Relaxed structures from a DFT study of the reaction O-H* + InMe3 → O-InMe2* + CH4 (first ligand exchange) on α-cristobalite SiO2(101) with 2.4 OSiMe3 and 2.4 OH per nm²

They can include metastable forms, forms that only their symmetry keeps from distorting, and reference structures, such as a clean host or a free molecule. Many lattices were held, and may come from another functional. Learned potentials proposed many of the starting structures, and made any amorphous part.

A slab (15 C, 57 H, 1 In, 64 O and 36 Si atoms), relaxed in r2SCAN+rVV10 with the first 40 atoms held:
173
Lattice="12.8567 0 0 -2.0524 12.6918 0 0 0 27.5" pbc="T T F"
H 7.08 2.814 6
H 3.353 5.987 6
H -0.375 9.16 6
H 8.755 12.333 6
H 1.73 0.184 6.474
H 10.859 3.357 6.474
H 7.132 6.53 6.474
H 3.405 9.703 6.474
O 5.86 1.102 7.332
O 2.133 4.275 7.332
O 11.262 7.448 7.332
O 7.535 10.621 7.332
Si 6.589 2.542 7.355
Si 2.862 5.715 7.355
Si -0.866 8.888 7.355
Si 8.264 12.061 7.355
Si 2.254 0.294 7.843
O 9.266 0.518 7.774
Si 11.383 3.467 7.843
O 5.539 3.691 7.774
Si 7.656 6.64 7.843
O 1.812 6.864 7.774
Si 3.929 9.813 7.843
O 10.942 10.037 7.774
O 0 2.816 7.898
O 9.129 5.989 7.898
O 5.402 9.162 7.898
O 1.675 12.335 7.898
Si 5.232 0.017 8.345
O 2.383 1.84 8.29
Si 1.505 3.19 8.345
O 11.512 5.013 8.29
Si 10.634 6.363 8.345
O 7.785 8.186 8.29
Si 6.907 9.536 8.345
O 4.058 11.358 8.29
O 7.806 2.577 8.414
O 4.078 5.75 8.414
O 0.351 8.923 8.414
O 9.48 12.096 8.414
Si 9.105 1.722 8.839
Si 5.378 4.894 8.842
Si 1.648 8.07 8.835
O 10.413 2.669 8.867
O 6.683 5.845 8.867
O 2.958 9.015 8.868
Si 10.778 11.236 8.852
O -0.773 12.191 8.869
O 10.682 6.996 9.83
O 6.953 10.151 9.846
O 5.265 0.621 9.851
O 1.506 3.792 9.863
O 8.905 1.115 10.317
O 5.181 4.282 10.318
O 1.415 7.47 10.309
O 10.576 10.642 10.34
O 9.762 4.955 11.194
O 5.974 8.137 11.194
O 2.205 11.319 11.218
Si 4.9 0.107 11.343
O 0.599 1.799 11.292
Si 10.337 6.464 11.313
Si 6.584 9.627 11.331
Si 1.203 3.303 11.378
O 3.688 6.922 11.529
O 7.445 3.796 11.621
O 11.143 0.592 11.651
Si 2.185 7.467 11.723
O -0.071 10.079 11.694
Si 9.62 1.12 11.761
Si 5.917 4.289 11.756
Si -1.596 10.594 11.805
O 3.795 1.075 12.022
O 9.195 7.393 11.973
O 5.469 10.587 12.003
O 0.103 4.23 12.14
Si 8.922 4.034 12.235
O 11.667 6.521 12.219
Si 5.135 7.185 12.201
O 6.208 0.132 12.282
Si 12.614 0.823 12.267
O 2.542 3.352 12.275
O 7.874 9.639 12.29
Si 1.42 10.356 12.262
O 9.661 2.606 12.396
O 5.904 5.779 12.393
O 2.217 8.953 12.371
O -1.566 12.09 12.453
O 8.798 0.126 12.715
O 5.131 3.266 12.715
O 1.408 6.461 12.702
O 10.439 9.581 12.746
Si 3.746 2.451 12.876
Si 0.011 5.676 12.888
Si 9.067 8.731 12.889
Si 5.389 11.956 12.87
O 8.91 4.688 13.714
O 5.004 7.836 13.678
O 12.569 1.51 13.765
H 12.302 2.439 13.802
H 8.593 5.591 13.82
H 4.693 8.745 13.757
O 1.415 10.99 13.754
H 0.948 11.821 13.894
H 8.59 11.766 13.902
H -0.083 8.584 14.179
O 3.524 2.11 14.432
O 8.78 8.238 14.383
O 5.185 11.586 14.417
O -0.228 5.517 14.471
H 7.884 1.763 14.705
H 6.123 1.876 14.65
H 4.089 5.213 14.746
H 9.687 10.715 14.821
H 11.19 8.283 14.888
C 8.937 11.501 14.901
H 2.411 7.15 15.139
C -0.597 8.288 15.098
C 6.967 1.585 15.278
H 1.186 3.943 15.334
H 5.504 4.284 15.255
C 4.486 4.57 15.537
H 8.078 11.116 15.451
H 6.356 9.664 15.583
H 7.305 5.763 15.688
Si 0.04 6.648 15.688
Si 3.457 3.044 15.823
H -0.399 9.071 15.837
Si 4.873 12.485 15.795
H 1.809 0.178 15.932
In 11.935 0.486 15.902
H 9.947 2.41 15.866
H 5.769 8.026 15.88
Si 8.23 8.044 15.943
H 2.404 12.157 15.867
C 1.854 6.877 16.039
H 7.004 2.26 16.138
H 11.514 3.194 16.132
C 1.666 3.385 16.14
H 9.021 5.652 16.097
C 6.527 8.758 16.167
H 1.142 2.435 16.261
C 8.105 6.217 16.281
C 10.896 2.332 16.403
H 4.55 5.175 16.448
H 3.294 10.726 16.374
C 3.266 11.819 16.445
H 2.331 6.003 16.482
H 1.956 7.706 16.749
C -1.009 12.61 16.672
H 9.183 0.044 16.781
H -0.98 11.526 16.82
H 10.947 5.889 17.028
H 9.538 9.894 16.988
H 1.53 3.948 17.068
H 10.405 8.36 17.126
C 6.19 12.278 17.094
C -0.84 6.023 17.2
C 9.416 8.821 17.152
H 6.379 9 17.224
H 5.166 1.902 17.26
C 4.1 2.123 17.301
H 7.836 6.075 17.334
H 6.381 11.243 17.38
H 3.556 1.191 17.464
H 10.691 2.4 17.475
H -0.439 5.058 17.52
H 3.103 12.085 17.492
H 1.305 0.409 17.613
H 7.902 0.123 17.988
H -0.717 6.728 18.028
H 3.928 2.761 18.177
H 9.016 8.679 18.162

A slab (12 C, 48 H, 64 O and 36 Si atoms), relaxed in r2SCAN+rVV10 with the first 40 atoms held:
160
Lattice="12.8567 0 0 -2.0524 12.6918 0 0 0 27.5" pbc="T T F"
H 7.08 2.814 6
H 3.353 5.987 6
H -0.375 9.16 6
H 8.755 12.333 6
H 1.73 0.184 6.474
H 10.859 3.357 6.474
H 7.132 6.53 6.474
H 3.405 9.703 6.474
O 5.86 1.102 7.332
O 2.133 4.275 7.332
O 11.262 7.448 7.332
O 7.535 10.621 7.332
Si 6.589 2.542 7.355
Si 2.862 5.715 7.355
Si -0.866 8.888 7.355
Si 8.264 12.061 7.355
Si 2.254 0.294 7.843
O 9.266 0.518 7.774
Si 11.383 3.467 7.843
O 5.539 3.691 7.774
Si 7.656 6.64 7.843
O 1.812 6.864 7.774
Si 3.929 9.813 7.843
O 10.942 10.037 7.774
O 0 2.816 7.898
O 9.129 5.989 7.898
O 5.402 9.162 7.898
O 1.675 12.335 7.898
Si 5.232 0.017 8.345
O 2.383 1.84 8.29
Si 1.505 3.19 8.345
O 11.512 5.013 8.29
Si 10.634 6.363 8.345
O 7.785 8.186 8.29
Si 6.907 9.536 8.345
O 4.058 11.358 8.29
O 7.806 2.577 8.414
O 4.078 5.75 8.414
O 0.351 8.923 8.414
O 9.48 12.096 8.414
Si 9.104 1.722 8.837
Si 5.377 4.892 8.848
Si 1.649 8.07 8.838
O 10.411 2.671 8.868
O 6.682 5.845 8.869
O 2.959 9.016 8.868
Si 10.778 11.235 8.855
O -0.773 12.191 8.868
O 5.285 0.633 9.838
O 10.68 6.998 9.829
O 6.945 10.148 9.847
O 1.514 3.801 9.853
O 8.878 1.124 10.314
O 5.173 4.296 10.333
O 1.42 7.488 10.321
O 10.585 10.64 10.345
O 9.611 5.064 11.224
O 2.117 11.399 11.227
Si 4.836 0.178 11.319
O 0.478 1.886 11.302
Si 10.251 6.548 11.317
O 5.885 8.216 11.256
Si 6.512 9.704 11.338
Si 1.116 3.369 11.362
O 3.633 6.937 11.647
O 11.086 0.576 11.665
O 7.369 3.77 11.726
Si 9.588 1.161 11.76
Si 5.856 4.321 11.799
Si 2.137 7.525 11.764
O -0.113 10.095 11.79
Si -1.622 10.67 11.829
O 3.725 1.207 11.876
O 9.138 7.566 11.892
O 5.394 10.716 11.922
O 0.017 4.371 12.004
O 6.101 0.22 12.32
Si 12.544 0.882 12.299
O 9.671 2.669 12.346
O 2.413 3.425 12.324
Si 8.865 4.068 12.265
O 11.535 6.598 12.289
Si 5.097 7.225 12.267
O 7.769 9.755 12.347
Si 1.389 10.421 12.3
O 5.899 5.829 12.397
O 2.207 9.025 12.374
O -1.555 12.182 12.407
O 8.715 0.236 12.742
Si 3.636 2.501 12.842
O 4.999 3.37 12.778
O 1.288 6.586 12.752
O 10.344 9.749 12.811
Si 5.31 12.046 12.844
Si -0.082 5.738 12.87
Si 9.001 8.85 12.874
O 12.452 1.484 13.803
O 8.892 4.679 13.766
O 5.018 7.839 13.767
O 1.434 11.065 13.789
H 12.068 2.359 13.919
H 8.474 5.534 13.919
H 4.651 8.722 13.88
H 1.093 11.959 13.912
O 3.391 1.979 14.343
O -0.3 5.436 14.436
O 8.733 8.319 14.36
H 0.061 8.521 14.352
O 5.136 11.642 14.39
H 7.697 2.075 14.677
H 11.242 8.258 14.839
H 5.992 1.691 14.941
H 3.943 4.939 15.147
C -0.579 8.194 15.177
H 9.884 0.144 15.314
C 6.99 1.625 15.383
H 0.968 3.655 15.391
H 2.349 6.823 15.397
H 6.392 9.832 15.414
H 7.04 5.984 15.62
H 5.299 3.939 15.67
Si -0.085 6.487 15.724
Si 5.42 12.557 15.762
Si 3.206 2.665 15.853
C 4.261 4.201 15.89
Si 8.169 8.157 15.91
H -0.444 8.918 15.987
H 0.852 2.028 16.067
C 1.398 2.974 16.129
H 8.728 5.7 16.088
H 5.715 8.342 16.069
C 6.551 9.04 16.148
C 7.866 6.351 16.241
C 1.7 6.562 16.238
C 7.235 12.542 16.183
H 7.006 2.243 16.287
H 7.593 11.57 16.527
H 2.059 5.627 16.669
H 9.718 9.885 16.774
H 3.331 11.726 16.769
H 4.237 4.69 16.869
H 10.675 5.797 16.863
H 3.304 0.464 16.976
H 9.487 0.578 16.976
H 1.817 7.344 16.996
H 4.856 1.299 17.121
C 3.776 1.44 17.126
H 1.228 3.398 17.124
C 11.737 5.812 17.113
H 10.346 8.273 17.127
C 9.435 8.871 17.075
H 6.525 9.491 17.144
C 4.375 11.782 17.088
H 12.037 4.785 17.34
H 7.546 6.233 17.283
H 4.711 10.762 17.29
H -0.995 6.406 18.023
H 4.414 12.342 18.027
H 3.489 1.789 18.124
H 9.014 8.928 18.084

A slab (14 C, 53 H, 1 In, 64 O and 36 Si atoms), relaxed in r2SCAN+rVV10 with the first 40 atoms held:
168
Lattice="12.8567 0 0 -2.0524 12.6918 0 0 0 27.5" pbc="T T F"
H 7.08 2.814 6
H 3.353 5.987 6
H -0.375 9.16 6
H 8.755 12.333 6
H 1.73 0.184 6.474
H 10.859 3.357 6.474
H 7.132 6.53 6.474
H 3.405 9.703 6.474
O 5.86 1.102 7.332
O 2.133 4.275 7.332
O 11.262 7.448 7.332
O 7.535 10.621 7.332
Si 6.589 2.542 7.355
Si 2.862 5.715 7.355
Si -0.866 8.888 7.355
Si 8.264 12.061 7.355
Si 2.254 0.295 7.843
O 9.267 0.518 7.773
Si 11.383 3.467 7.843
O 5.539 3.691 7.773
Si 7.656 6.64 7.843
O 1.812 6.864 7.773
Si 3.929 9.813 7.843
O 10.941 10.037 7.773
O 0 2.816 7.898
O 9.129 5.989 7.898
O 5.402 9.162 7.898
O 1.675 12.335 7.898
Si 5.232 0.017 8.345
O 2.383 1.84 8.29
Si 1.505 3.19 8.345
O 11.512 5.013 8.29
Si 10.634 6.363 8.345
O 7.785 8.186 8.29
Si 6.907 9.536 8.345
O 4.058 11.358 8.29
O 7.806 2.577 8.414
O 4.078 5.75 8.414
O 0.351 8.923 8.414
O 9.481 12.096 8.414
Si 9.105 1.72 8.841
Si 5.376 4.893 8.842
Si 1.649 8.071 8.835
O 10.408 2.674 8.867
O 6.683 5.843 8.868
O 2.959 9.016 8.867
Si 10.778 11.235 8.854
O -0.77 12.186 8.866
O 5.261 0.638 9.84
O 10.68 6.984 9.84
O 6.964 10.149 9.843
O 1.521 3.803 9.853
O 8.9 1.108 10.316
O 5.158 4.297 10.325
O 1.421 7.49 10.318
O 10.58 10.623 10.336
O 9.682 5.022 11.248
O 5.95 8.161 11.212
O 2.14 11.371 11.211
Si 4.852 0.151 11.323
O 0.529 1.857 11.271
Si 10.298 6.516 11.337
Si 6.547 9.658 11.322
Si 1.143 3.342 11.364
O 7.394 3.785 11.638
O 3.663 6.947 11.595
O 11.126 0.573 11.675
Si 2.164 7.518 11.746
Si 9.621 1.123 11.762
Si 5.878 4.307 11.768
O -0.103 10.068 11.753
Si -1.608 10.666 11.81
O 5.402 10.636 11.913
O 3.753 1.144 11.968
O 0.07 4.356 12.032
O 9.181 7.513 11.952
Si 8.872 4.038 12.25
Si 5.125 7.208 12.229
O 6.154 0.18 12.278
Si 12.588 0.903 12.33
O 2.466 3.402 12.301
O 11.591 6.578 12.297
O 7.798 9.714 12.335
Si 1.392 10.399 12.275
O 9.617 2.617 12.385
O 5.899 5.802 12.402
O 2.224 9.014 12.374
O -1.521 12.169 12.384
O 8.763 0.142 12.722
O 5.061 3.325 12.749
O 1.347 6.564 12.743
O 10.367 9.742 12.806
Si 5.339 11.983 12.807
Si 3.677 2.494 12.853
Si -0.025 5.721 12.887
Si 9.035 8.831 12.886
O 12.505 1.603 13.74
O 8.817 4.665 13.747
O 5.036 7.856 13.715
H 8.449 5.55 13.84
H 4.653 8.737 13.8
O 1.41 11.062 13.761
H 0.973 11.917 13.853
H -0.056 8.611 14.19
O 3.455 2.08 14.4
O 8.758 8.36 14.393
O 5.129 11.569 14.353
O -0.211 5.51 14.481
H 7.775 1.94 14.554
H 6.068 1.676 14.901
H 11.217 8.271 14.875
H 4.128 5.111 14.964
H 2.452 7.124 15.13
C -0.573 8.293 15.1
H 7.783 12.526 15.215
C 7.076 1.565 15.31
H 1.06 3.593 15.447
H 5.512 4.121 15.433
H 6.319 9.673 15.503
H 10.806 11.513 15.586
In 12.017 1.371 15.716
H 9.723 2.757 15.703
H 11.097 3.866 15.663
C 4.494 4.406 15.717
H 7.31 5.843 15.73
Si 0.074 6.651 15.676
Si 5.402 12.479 15.716
Si 3.438 2.882 15.853
Si 8.227 8.133 15.942
H -0.399 9.07 15.851
C 1.892 6.847 16.028
H 5.757 8.097 16.042
H 9.045 5.753 16.069
C 7.221 12.358 16.146
H -0.704 12.548 16.071
H 7.168 2.22 16.182
C 10.692 2.98 16.152
C 6.529 8.854 16.195
C 1.657 3.234 16.291
C 8.13 6.307 16.29
C -1.758 12.325 16.257
H 2.352 5.952 16.447
H 7.517 11.388 16.547
H 1.251 2.289 16.679
H 4.546 4.94 16.671
H 3.277 11.771 16.73
H 2.019 7.656 16.757
H 9.539 0.438 16.875
H 9.558 10.01 16.872
C 4.324 11.755 17.043
H 5.131 1.566 17.143
H 1.571 3.957 17.106
H 10.987 5.999 17.097
H 10.406 8.484 17.106
C 9.421 8.953 17.113
H 3.545 0.789 17.168
C 4.06 1.755 17.195
H 10.569 3.157 17.221
C -0.787 6.078 17.225
H 6.436 9.238 17.216
H 4.601 10.712 17.22
H -1.886 12.01 17.293
H 7.903 6.164 17.353
H -0.424 5.1 17.553
H -0.597 6.793 18.033
H 4.406 12.295 17.99
H 9.029 8.893 18.134
H 3.848 2.209 18.169

A slab (14 C, 53 H, 1 In, 64 O and 36 Si atoms), relaxed in r2SCAN+rVV10 with the first 40 atoms held:
168
Lattice="12.8567 0 0 -2.0524 12.6918 0 0 0 27.5" pbc="T T F"
H 7.08 2.814 6
H 3.353 5.987 6
H -0.375 9.16 6
H 8.755 12.333 6
H 1.73 0.184 6.474
H 10.859 3.357 6.474
H 7.132 6.53 6.474
H 3.405 9.703 6.474
O 5.86 1.102 7.332
O 2.133 4.275 7.332
O 11.262 7.448 7.332
O 7.535 10.621 7.332
Si 6.589 2.542 7.355
Si 2.862 5.715 7.355
Si -0.866 8.888 7.355
Si 8.264 12.061 7.355
Si 2.254 0.295 7.843
O 9.267 0.518 7.773
Si 11.383 3.467 7.843
O 5.539 3.691 7.773
Si 7.656 6.64 7.843
O 1.812 6.864 7.773
Si 3.929 9.813 7.843
O 10.941 10.037 7.773
O 0 2.816 7.898
O 9.129 5.989 7.898
O 5.402 9.162 7.898
O 1.675 12.335 7.898
Si 5.232 0.017 8.345
O 2.383 1.84 8.29
Si 1.505 3.19 8.345
O 11.512 5.013 8.29
Si 10.634 6.363 8.345
O 7.785 8.186 8.29
Si 6.907 9.536 8.345
O 4.058 11.358 8.29
O 7.806 2.577 8.414
O 4.078 5.75 8.414
O 0.351 8.923 8.414
O 9.481 12.096 8.414
Si 9.103 1.722 8.836
Si 1.65 8.071 8.833
Si 10.777 11.236 8.848
O 10.41 2.671 8.869
Si 5.375 4.89 8.851
O 6.682 5.843 8.868
O 2.959 9.017 8.867
O -0.771 12.185 8.867
O 5.304 0.637 9.84
O 1.517 3.809 9.849
O 10.673 6.99 9.833
O 6.958 10.145 9.851
O 8.873 1.116 10.312
O 5.166 4.294 10.339
O 1.427 7.483 10.312
O 10.561 10.621 10.325
O 0.483 1.865 11.234
O 9.598 5.043 11.214
O 2.153 11.392 11.188
Si 4.864 0.174 11.323
Si 10.248 6.524 11.317
O 5.914 8.208 11.253
Si 6.551 9.69 11.347
Si 1.099 3.353 11.35
O 3.649 6.94 11.638
O 11.09 0.555 11.659
Si 9.6 1.151 11.747
O 7.348 3.746 11.73
Si 2.149 7.519 11.75
O -0.098 10.086 11.7
Si 5.838 4.312 11.81
Si -1.608 10.661 11.787
O 3.757 1.194 11.902
O 9.139 7.537 11.909
O 0.018 4.375 11.99
O 5.447 10.705 11.956
Si 1.394 10.411 12.231
O 6.126 0.189 12.336
Si 12.562 0.898 12.288
O 2.392 3.396 12.321
Si 8.848 4.053 12.257
O 11.528 6.578 12.292
Si 5.112 7.224 12.262
O 2.222 9.027 12.349
O 9.649 2.652 12.361
O 5.9 5.822 12.402
O 7.81 9.734 12.358
O -1.535 12.172 12.357
O 1.292 6.586 12.73
O 8.739 0.242 12.772
O 4.97 3.379 12.801
O 10.395 9.721 12.787
Si 3.614 2.494 12.86
Si -0.076 5.731 12.864
Si 9.048 8.831 12.883
Si 5.343 12.034 12.874
O 12.47 1.593 13.709
O 1.39 11.08 13.714
O 8.863 4.684 13.751
O 5.034 7.861 13.754
H 4.684 8.754 13.843
H 0.865 11.882 13.82
H 8.5 5.567 13.873
H 0.118 8.62 14.27
O 3.361 1.989 14.363
O 8.822 8.316 14.382
O 5.187 11.611 14.421
O -0.265 5.508 14.451
H 8.088 11.487 14.513
H 5.669 1.706 14.835
H 7.426 1.845 14.784
H 9.835 11.372 14.836
H 11.376 8.298 14.938
H -0.87 12.623 15.004
H 0.64 3.225 15.06
H 2.559 6.095 15.053
In 11.067 1.225 15.18
C -0.412 8.276 15.162
C 8.89 11.782 15.194
C 6.58 1.506 15.398
H 10.964 3.865 15.558
Si 0.183 6.583 15.653
H 6.575 9.853 15.683
Si 2.558 1.838 15.802
H 7.356 5.858 15.783
H 2.4 7.675 15.803
H 2.535 11.363 15.76
Si 4.778 12.405 15.831
C 1.783 0.142 15.895
C 2.048 6.639 15.852
H 5.903 8.24 15.917
C 1.257 3.141 15.955
H 9.38 3.17 15.986
Si 8.354 8.132 15.961
H -0.214 9.007 15.954
H 0.457 12.027 16.029
C 10.46 3.053 16.083
H 1.714 4.113 16.149
H 9.093 5.739 16.112
C 6.694 8.921 16.239
H 8.666 11.406 16.19
H 6.567 2.133 16.294
C 8.189 6.315 16.329
C 3.337 11.438 16.497
H 10.078 9.78 16.721
H 3.691 10.419 16.696
H 1.106 0.1 16.758
H 0.6 2.919 16.805
H 2.377 6.224 16.81
H 8.994 0.369 16.902
H 4.256 3.053 17.119
H 10.73 3.06 17.142
H 11.16 5.908 17.147
C 9.652 8.849 17.097
C 6.115 12.385 17.134
C 3.757 2.083 17.204
C -0.613 6.013 17.237
H 4.525 1.311 17.26
H 10.475 8.149 17.25
H 6.549 9.131 17.304
H 7.972 6.194 17.396
H 6.523 11.398 17.353
H 2.935 11.833 17.433
H -0.211 5.048 17.555
H -0.408 6.737 18.033
H 7.703 0.071 18.053
H 9.205 9.051 18.076
H 3.205 2.076 18.15

A slab (14 C, 53 H, 1 In, 64 O and 36 Si atoms), relaxed in r2SCAN+rVV10 with the first 40 atoms held:
168
Lattice="12.8567 0 0 -2.0524 12.6918 0 0 0 27.5" pbc="T T F"
H 7.08 2.814 6
H 3.353 5.987 6
H -0.375 9.16 6
H 8.755 12.333 6
H 1.73 0.184 6.474
H 10.859 3.357 6.474
H 7.132 6.53 6.474
H 3.405 9.703 6.474
O 5.86 1.102 7.332
O 2.133 4.275 7.332
O 11.262 7.448 7.332
O 7.535 10.621 7.332
Si 6.589 2.542 7.355
Si 2.862 5.715 7.355
Si -0.866 8.888 7.355
Si 8.264 12.061 7.355
Si 2.254 0.295 7.843
O 9.267 0.518 7.773
Si 11.383 3.467 7.843
O 5.539 3.691 7.773
Si 7.656 6.64 7.843
O 1.812 6.864 7.773
Si 3.929 9.813 7.843
O 10.941 10.037 7.773
O 0 2.816 7.898
O 9.129 5.989 7.898
O 5.402 9.162 7.898
O 1.675 12.335 7.898
Si 5.232 0.017 8.345
O 2.383 1.84 8.29
Si 1.505 3.19 8.345
O 11.512 5.013 8.29
Si 10.634 6.363 8.345
O 7.785 8.186 8.29
Si 6.907 9.536 8.345
O 4.058 11.358 8.29
O 7.806 2.577 8.414
O 4.078 5.75 8.414
O 0.351 8.923 8.414
O 9.481 12.096 8.414
Si 9.104 1.722 8.836
Si 5.375 4.892 8.846
Si 1.648 8.07 8.837
O 10.409 2.672 8.868
O 6.682 5.843 8.868
O 2.959 9.015 8.867
Si 10.777 11.235 8.85
O -0.771 12.185 8.866
O 5.296 0.631 9.845
O 1.516 3.814 9.846
O 10.68 6.991 9.834
O 6.957 10.145 9.849
O 8.892 1.115 10.315
O 5.163 4.292 10.33
O 1.421 7.491 10.321
O 10.563 10.618 10.326
O 0.541 1.853 11.247
O 9.665 5.019 11.217
O 5.94 8.184 11.245
O 2.177 11.367 11.205
Si 4.883 0.149 11.331
Si 10.288 6.511 11.323
Si 6.564 9.671 11.342
Si 1.14 3.347 11.355
O 3.657 6.95 11.601
O 11.127 0.581 11.665
Si 9.626 1.143 11.748
O 7.384 3.772 11.668
O -0.09 10.076 11.689
Si 5.866 4.304 11.784
Si 2.155 7.518 11.754
Si -1.601 10.651 11.787
O 3.771 1.147 11.942
O 9.167 7.499 11.939
O 0.062 4.354 12.024
O 5.456 10.671 11.964
Si 8.87 4.049 12.245
Si 5.115 7.211 12.244
Si 1.391 10.404 12.248
O 6.163 0.175 12.322
Si 12.604 0.899 12.304
O 2.465 3.404 12.282
O 11.58 6.572 12.282
O 7.832 9.715 12.337
O 9.643 2.636 12.384
O 5.893 5.805 12.402
O 2.213 9.016 12.379
O -1.523 12.157 12.362
O 1.333 6.565 12.747
O 8.778 0.202 12.755
Si 3.66 2.483 12.848
O 5.039 3.331 12.769
O 10.406 9.699 12.783
Si -0.04 5.719 12.882
Si 9.058 8.813 12.885
Si 5.372 12.012 12.867
O 12.526 1.6 13.721
O 8.844 4.692 13.733
O 5.011 7.844 13.735
O 1.357 11.088 13.725
H 8.472 5.574 13.834
H 4.674 8.743 13.817
H 0.918 11.946 13.785
H -0.021 8.61 14.291
O 3.389 2.026 14.37
O 8.797 8.322 14.389
H 8.299 11.465 14.383
O 5.213 11.599 14.415
O -0.254 5.502 14.468
H 5.762 1.688 14.791
H 7.518 1.807 14.774
H 11.217 8.282 14.905
H 9.984 11.377 14.943
H 3.936 5.028 15.087
In 11.114 1.212 15.171
H 2.432 6.94 15.233
C -0.581 8.27 15.166
C 8.991 11.766 15.174
H 0.874 3.591 15.307
C 6.658 1.492 15.379
H 10.971 3.841 15.555
H 5.286 4.016 15.599
H 7.141 5.901 15.62
H 6.508 9.876 15.578
Si 0.015 6.596 15.707
Si 3.19 2.77 15.846
C 4.256 4.299 15.837
H 2.499 11.5 15.832
Si 4.819 12.389 15.83
H 9.367 3.142 15.869
Si 8.231 8.11 15.933
H 5.785 8.291 15.869
C 10.437 3.027 16.045
H -0.419 9.01 15.957
C 1.376 3.062 16.118
H 8.84 5.671 16.078
C 1.822 6.744 16.12
H 8.636 11.372 16.123
H 0.9 2.079 16.222
C 7.956 6.294 16.239
C 6.595 8.96 16.165
H 6.643 2.135 16.263
C 3.365 11.446 16.496
H 2.215 5.855 16.614
H 3.662 10.391 16.555
H 4.262 4.804 16.808
H 1.955 7.59 16.804
H 9.029 0.367 16.899
H 9.879 9.73 16.878
H 3.215 0.648 17.115
H 10.631 3.033 17.119
H 1.213 3.607 17.053
H 10.898 5.86 17.056
C 6.158 12.373 17.132
C 3.703 1.621 17.217
C -0.884 5.969 17.212
C 9.486 8.751 17.155
H 6.454 9.21 17.222
H 4.777 1.455 17.285
H 7.648 6.165 17.283
H 10.333 8.073 17.261
H 6.577 11.393 17.354
H -0.497 4.993 17.516
H 3.072 11.766 17.497
H -0.73 6.661 18.047
H 7.742 0.056 18.051
H 9.011 8.843 18.138
H 3.371 2.054 18.168
